Al2PAs [R3m] was studied in PET-OMat-S (machine-learned potential), where its enthalpy of formation equals -0.55 eV atom⁻¹.

The (001) surface of rutile WO2 [P42/mnm] (6.7 Å film) was studied in GGA-PBEsol (remark: doubtful), where its average DOS within approximately ±0.2 eV of the Fermi level equals 0.149 states/eV per atom.